First-principles data

Crystal; Functional; Remark; Harmonic-oscillator adsorption free energy at 10 Pa, 200 °C [eV]; Harmonic-oscillator adsorption free energy at 10 Pa, 300 °C [eV]; Harmonic-oscillator adsorption free energy at 10 Pa, 400 °C [eV]
CH3CH2CH3* on Ru(10-11); r2SCAN+rVV10//rev-vdW-DF2; the same calculation in rev-vdW-DF2 missed its lab check on binding energies; 0.47; 0.69; 0.91